Simulation summary

When TaO(OH)₂–OTaO(OH)₂ + H2O (aqueous Ta–O cleavage, Ta₂O₅ cluster model) (hydrolysis in pure H₂O, 2 explicit waters in addition to the reactants) is calculated with r²SCAN-D4/SMD//B3LYP-D4 (remark: this method missed its lab check; in ωB97M-V/SMD it lies below a neighboring minimum, so is no barrier from that side; includes the metal's uptake of water; the metal may hold too few waters; forms with a further bridge, which can be much lower, were left out), the activation free energy ΔG‡ for breaking the Ta-O bond at 25 °C (referenced to infinitely separated reactants) is -23.6 kJ/mol. We ran r²SCAN on a native nitrogen interstitial complexed with a silicon dopant on a gallium site in hexagonal gallium nitride (most stable geometry for each charge state) (remark: not checked against measurements) and found that its minimum principal component of the elastic dipole tensor for q = 0 (positive = expansive) is 3.0 eV, its middle principal value of the elastic dipole tensor Pij at q = 0 (positive = expands the crystal) is 6.9 eV and its largest eigenvalue of the defect force-dipole tensor at charge 0 (positive when the defect expands the lattice) is 15.3 eV.